Calculated properties

Task: estimate the rev-vdW-DF2 result for an ordered monolayer of the sulfonic acid C12H26O3S (R-SO3H → RSO3* + ½ H2, R = dodecyl) on bare NiAl(110) (4.33 molecules per nm², 1 per cell) (remark: this kind of calculation missed its lab check; such tilts were far too large).
Answer: cant angle of the chains from the surface normal 38 deg

Q: What does PBE0-D3(BJ)/SMD//B3LYP-D4 give for acid hydrolysis of the Ge–O bond in the GeO2 cluster model Ge(OH)3-OGe(OH)3 by aqueous H3O⁺ (+1 explicit H2O, [etchant] = 1 M, associative route) (remark: this method missed its lab check; with so few waters the barrier may be far off)?
A: The activation free energy at 25 °C (largest rise from the reactants or any earlier minimum) is 51.5 kJ mol⁻¹ and the lg(k/s⁻¹) per bond from Eyring theory at 25 °C and c(etchant) = 1 mol/L is 3.8.

Q: What does PBEsol on r2SCAN geometries give for Ge migration by the vacancy mechanism in RuSi (Pm-3m) (on Si's site, paired with a vacancy of Si, rich limits set by the pure elements or spontaneous vacancies, ignoring other compounds) (remark: the same calculation in r2SCAN missed its lab check; diffusion in real samples may be far faster)?
A: The Q with thermal equilibrium vacancies (Ru-rich limit) is 1.90 eV and the Q with thermal equilibrium vacancies (Si-rich limit) is 2.82 eV.

Task: estimate the r2SCAN+rVV10//rev-vdW-DF2 result for N2* dissociation to 2 N* on NH/Mo(321) at a coverage of 12.6 NH/nm² (cell cross-section 1.11 nm^2) (remark: the same calculation in rev-vdW-DF2 missed its lab check on clean surfaces' barriers; the barrier may be too high, as the path starts above the reactants' lowest state; the layer rearranges into a higher form than its reference, and a lower one may exist).
Answer: reaction barrier measured from the adsorbed reactant 0.92 eV, ETS − E(separately adsorbed products) 3.03 eV and coverage-induced shift of the transition-state energy from its clean-surface value, both relative to the gas phase 1.96 eV

Task: estimate the hybrid DFT (HSE06) result for a C dangling bond (backed by three Si) with added SH near the interface of Al2O3 on 4H-SiC(0001) (1.1 Å from the Al2O3/4H-SiC(000-1) C-face interface (interface 2), on the 4H-SiC side) (remark: one site in one model; the glass itself may hold the carrier; a lower structure may be missing; the passivant also bonds to other atoms; the passivant doesn't stay bonded at the defect; the defect moves or rebonds away from this site; a nearby site is lower; a lower state of another sort isn't counted; its depth differs with its charge; this method missed its lab check).
Answer: 0/-1 CTL referenced to the 4H-SiC VBM 2.32 eV

Q: What does r2SCAN on r2SCAN+rVV10 geometries give for a free-standing (101) slab of tetragonal (P42/nmc) ZrO2 with 6 cation layers (1 Al on Zr sites and 1 F on O sites per 45 Å² cell, second cation layer from the surface, unterminated, Miller indices referred to a 3.6 × 3.6 × 5.2 Å cell) (remark: not checked against measurements)?
A: The solution energy per aluminum atom, corundum and HF in, monoclinic ZrO2 and H2O out is -0.133 eV per Al and the doping-induced shift of the dopant-side vacuum level relative to the far-side vacuum level is -0.03 eV.

Q: What does rev-vdW-DF2//r2SCAN+rVV10 give for the etch step Cl(g) → Cl (on its neighbour Si), with none of the surface's bonds parted (the first reaction of Cl• near the Si-Si back bond of (*Si)2SiF2; once the site has reacted with 1 F2) on Si(100)-(2×1), with one F on each dimer atom (1.18 nm² cell) (remark: r2SCAN+rVV10 missed its lab check on barriers; a barrierless path may exist; a lower path may exist; another bond may react more easily; its electronic state is in doubt; semilocal DFT tends to lower or remove radicals' barriers; the etchant has already bound at the start; the path was followed in a higher electronic state; the saddle may be that of another motion; without the halogen atom's spin-orbit coupling)?
A: The TS energy relative to separated reactants is -1.51 eV.

Task: estimate the HSE06 on r2SCAN geometries result for an H atom (of a hydroxyl; nearest O at 0.971 and 2.26 Å; its O has Ga at 2.10 Å (which has 5 O), Zn at 2.14 Å (5 O), In at 2.19 Å (6 O)) at interstitial H (charge -1; as a hydroxyl; nearest metals Ga at 2.3 Å, Ga at 2.5 Å, Ga at 2.6 Å, Zn at 2.6 Å and In at 2.6 Å) in amorphous In-Ga-Zn oxide (In:Ga:Zn = 2:1:2) (remark: such values missed their lab check, which had only other elements; a learned potential made the glass; metals trap two of the electrons, and in HSE06 such forms are almost never as stable as charge +1; includes a lasting rearrangement of the glass).
Answer: ²H quadrupole coupling C_Q (eQV_zz/h) 0.280 MHz and asymmetry parameter η of the electric field gradient tensor 0.03

Task: estimate the DFT (PBEsol) result for the band of the bend of OH bonded to Ga and Hf (the higher in wavenumber of 2 such; one mode per cell) at the reacting site after the step O-H* + HfCl4 → O-HfCl3* + HCl on amorphous InGaZnO4 slab bearing 6.9 OH per square nanometer of surface (supercell cross-section 1.2 nm²) (remark: such values missed their lab check in r2SCAN+rVV10; one small patch, and a learned potential made the glass; the product may have lower forms).
Answer: harmonic vibrational wavenumber ν̃ 844 1/cm

Task: estimate the RPBE on r2SCAN geometries result for Ga replacing Hf at the I2 fault, (0001) plane, in hafnium (P6_3/mmc, hexagonal) (remark: not checked against measurements).
Answer: E_seg at the site nearest the fault plane, negative for binding -0.265 eV

Task: estimate the G0W0@ωB97X-D3(BJ)//ωB97X-D3(BJ) result for gaseous O2 (name: oxygen) (remark: not checked against measurements).
Answer: negative of the energy of occupied level 7 relative to vacuum, counted from the highest, degenerate levels grouped 27.4 eV, negative of the energy of occupied level 8 relative to vacuum, counted from the highest, degenerate levels grouped 37.8 eV and negative of the energy of occupied level 9 relative to vacuum, counted from the highest, degenerate levels grouped 39.2 eV

Task: estimate the RPBE result for interstitial N at the (112)[1-10] symmetric tilt grain boundary in θ-CuAl2 (one solute atom per 0.83 nm²) (remark: not checked against measurements; it's nearly two separate defects in one place).
Answer: E_seg,min (bulk interstitial reference in CuAl2, negative = bound) -0.13 eV

Task: estimate the r2SCAN+rVV10 result for a top Pd atom (originally bonded to 4 Cl) carrying 1 THF on (110) face of alpha-PdCl2 (1.55 nm^2 surface supercell) (remark: a state may be metastable).
Answer: Bader charge of the Pd atom 0.77 e, net Bader charge of all ligands 0.13 e, outward shift of the Pd atom 1.04 Å, length of the shortest bond between Pd and a surface atom 2.29 Å and number of surface bonds retained by the Pd atom 3

Q: What does one-shot HSE06 on r2SCAN+rVV10 orbitals and geometries give for a freestanding ZrO2 membrane with (201) faces and 12 cation layers, derived from the antipolar orthorhombic Pbca polymorph (indexed with a = 10.1 Å, b = 5.3 Å, c = 5.1 Å, no adsorbates) (remark: not checked against measurements; the k-mesh can miss a band edge)?
A: The mean ionization potential (IP) of the top and bottom surfaces is 6.83 eV, the electron affinity averaged over both surfaces is 1.58 eV and the calculated band-gap energy (counting any surface states) is 5.25 eV.

Q: What does PBEsol on HSE06 geometries give for Hf-site Ca in monoclinic hafnia (P2_1/c, monoclinic) (q = -1, S = 1/2, approximately C1 symmetry) (remark: this charge is never the stable one)?
A: The combined contribution of all calcium atoms to the net spin magnetisation is 0.00 electrons, the combined contribution of all hafnium atoms to the net spin magnetisation is -0.04 electrons and the combined contribution of all oxygen atoms to the net spin magnetisation is 1.04 electrons.

Q: What does LC-ωPBE-D3(BJ)/SMD//B3LYP-D4 give for Si(OH)3-OPO(OH)2 + H2O (NH3-assisted) in aqueous solution, Si-O bond cleavage (phosphosilicate glass cluster model) (associative attack at 1 molar etchant, with 3 more water molecules included explicitly) (remark: this method missed its lab check; the change with temperature is unreliable)?
A: The lg(k/s⁻¹) per bond from Eyring theory at 80 °C and c(etchant) = 1 mol/L is 5.5.

Task: estimate the DFT (PBEsol) result for the band of the Si-O stretch of OH bonded to Hf and Si (mixed with the torsion of OH bonded to Si; 2 modes per cell) at the reacting site before the step Hf-O-H* + Zr(NMe2)4 → Hf-O-Zr(NMe2)3* + HNMe2 (earlier: HfCl4 binds at O-H and loses Cl as HCl, then H2O replaces the grafted group's Cl with OH, releasing HCl (three times)) on low-cristobalite SiO2(101) (single-silanol coverage: 4.9 nm⁻²) (supercell cross-section 1.6 nm²).
Answer: mean bond length ⟨r⟩ of the stretching bonds 1.679 Å

Task: estimate the HSE06 on r2SCAN+rVV10 geometries result for γ-InSe (R3m) with Br on 3.12% of the Se sites (5.3×10²⁰ cm⁻³) (bulk layered crystal, periodic array of neutral dopants, site beside 3 In (in its layer's upper half, along z), at the undoped r2SCAN+rVV10 lattice, site symmetry 3m, no spin-orbit coupling) (remark: not checked against measurements; another form is close in energy, and other methods may prefer it).
Answer: band velocity at EF normalised to the undoped value after correction for band folding by the dopant array 0.98, spectral weight of the band crossing EF after unfolding 97 %, bromine admixture in the band at the Fermi energy 3.1 % and wavefunction weight of the undoped band on the replaced atom at kF 1.2 %

Q: What does DFT (PBEsol) give for Zr in bcc W at the Σ = 3 symmetric tilt boundary, GB plane (112), rotation axis [1-10] (one impurity atom per 0.74 nm²) (remark: the same calculation in r2SCAN missed its lab check)?
A: The impurity segregation energy from substitutional solution in bulk tungsten, energetically most favourable site (negative if bound) is -0.02 eV.

Q: What does r2SCAN molecular dynamics give for one impact of a neutral 25 eV Ne atom on MoS2 (monolayer) (incidence: normal, impact parameters: 1.44 Å and 1.89 Å (two first-layer S atoms), slab temperature: 0 K, depth origin: topmost host atom, positive downward) (remark: one trajectory, not a mean)?
A: The projectile nearest-neighbour distance after 0.8 fs is 3.25 Å, the projectile nearest-neighbour distance after 5 fs is 2.69 Å, the projectile nearest-neighbour distance after 9.3 fs is 2.17 Å, the projectile nearest-neighbour distance after 13.7 fs is 1.78 Å, the projectile nearest-neighbour distance after 16.6 fs is 1.67 Å and the projectile nearest-neighbour distance after 18.7 fs is 1.68 Å.

Task: estimate the ωB97M-V without VV10//ωB97X-D3(BJ) result for gaseous BMe2(SiMe3) (name: dimethyl(trimethylsilyl)borane) (remark: not checked against measurements).
Answer: isotropic static electronic polarizability 15.8 Å3

Task: estimate the hybrid DFT (HSE06) result for N-site C neighboring Al-site Mg in wurtzite aluminum nitride (charge -1, spin 1/2, about C3v symmetry, nucleus: Al with 3 N at 1.89 to 1.92 Å and 1 C at 1.91 Å, 1.91 Å from the atom with the most spin, mean of 3 alike).
Answer: aluminum-27 nuclear quadrupole coupling eQV_zz/h -7.15 MHz, ηQ 0.64, spin density integrated over the atom's Voronoi cell 0.010 electrons, integrated s spin density inside the atomic PAW sphere -0.003 electrons, site-projected net spin of p character (PAW sphere) -0.003 electrons and d-projected spin magnetization within the atom's PAW sphere 0.006 electrons

Task: estimate the PBEsol ΔSCF on r2SCAN+rVV10 geometries result for an N atom (in C11H22HfN3; bonded to 2 C and Hf, and to Si of the surface; one of 2 alike) of reacted HfCp(NMe2)3 (split into C11H22HfN3 (on N and Si) and H (on N)) on bare (0001) β-Si3N4 (θ = 0.67 nm⁻²) (remark: its lab check passed, but had no case like this; the surface is metastable, as it has a lower form; other products may be lower).
Answer: N 1s binding energy (referenced to the vacuum level of the adsorbate-free surface, calibrated to one measured line) 404.79 eV and N 1s core-level shift with respect to the substrate line 1.98 eV

Q: What does r2SCAN+rVV10 on rescaled r2SCAN geometries give for P at an interstitial site in tantalum metal (Im-3m, cubic) (lowest-energy site, P coordinated by 6 Ta, relative to gas-phase P2) (remark: not checked against measurements)?
A: The energy of solution ΔE_sol (ZPE not included) is -0.98 eV and the ΔE_sol (with r2SCAN ZPE correction) is -0.93 eV.

Q: What does a mean-field microkinetic model on optB88-vdW//rev-vdW-DF2 (worse than guessing on published processes) give for thermal ALD of platinum films on the Pt(111) substrate by sequential exposures to [Pt(acac)2] and O2 (doses: 10 Pa for 2 s then 100 Pa for 10 s, with 5 s purges, acac: acetylacetonate) (remark: this model missed its lab check; the model has no sink for the precursor's carbon, so any that stays limits growth)?
A: The ALD window lower temperature limit, 50–400 °C scan is 250 °C.

Task: estimate the RPBE on r2SCAN geometries result for Zn_i in amorphous Ru46W28N26 (relaxation started from the biggest holes in the network, averaged over sites) (remark: the same calculation in r2SCAN missed its lab check; a learned potential made the glass; the glass settled further at some sites; single hops understate the barrier to diffusion).
Answer: energy barrier of the most facile single hop 1.20 eV

Task: estimate the hybrid DFT (HSE06) result for La-site vanadium in A-lanthana (charge state 0, S = 1, approximately C_3v symmetry).
Answer: combined contribution of all lanthanum atoms to the net spin magnetisation 0.01 electrons, combined contribution of all oxygen atoms to the net spin magnetisation 0.12 electrons and combined contribution of all vanadium atoms to the net spin magnetisation 1.86 electrons

Q: What does HISS give for near-interface Ga_Al in an a-Al2O3/a-In3GaZn2O8 stack (d = 2.3 Å from interface 2 into a-Al2O3, local coordination 4 × O) (remark: one site in one model; shallow levels aren't counted)?
A: The most stable charge state over the full EF range of the a-In3GaZn2O8 bandgap is 0.00 e.

Q: What does binary-encounter-Bethe (BEB) theory on Hartree-Fock orbitals with an ωB97M-V threshold give for gaseous YH(NEtMe)2 (name: bis(ethylmethylamido)hydridoyttrium) (remark: not checked against measurements)?
A: The peak electron-impact TICS is 25.8 Å² and the E(σ_max) for electron-impact ionization is 74 eV.

Q: What does transition-state theory on PBEsol give for a single Mn adatom on Rh(111) under 3% of biaxial tension (remark: not checked against measurements)?
A: The adatom hop rate per path along the easy diffusion direction at 25 °C is 3.7e+09 s⁻¹, the adatom hop rate per path along the easy diffusion direction at 100 °C is 1.4e+10 s⁻¹ and the adatom hop rate per path along the easy diffusion direction at 250 °C is 6e+10 s⁻¹.

Task: estimate the ωB97M-V//r2SCAN+rVV10 result for the reaction O-Zr(NMe2)3* + H2O → O-Zr(NMe2)2(OH)* + HNMe2 (co-reactant's ligand exchange; following O-H* + Zr(NMe2)4 → O-Zr(NMe2)3* + HNMe2; the grafted Zr is bonded to two O and one OH of the surface) on amorphous Ta2O5 with 4.7 OH groups per square nanometer (periodic surface cell, 1.27 nm²) (remark: r2SCAN+rVV10 missed its lab check on barriers; a higher saddle may lie on the way; one patch of a glass that a learned potential made; the reference surface relaxed to a lower form; the starting fragment isn't quite the equation's).
Answer: activation energy from the adsorbed state 0.86 eV and transition state energy with respect to the isolated reactants 0.15 eV

Task: estimate the r2SCAN on HSE06 geometries result for S on C's site next to interstitial C in 4H-SiC (P63mc) (4H polytype, charge +1, spin 1/2, on the hexagonal site of C, about C1 symmetry, nucleus: Si with 4 C at 1.86 to 1.89 Å, 2.25 Å from the atom with the most spin).
Answer: spin density integrated over the atom's Voronoi cell 0.027 electrons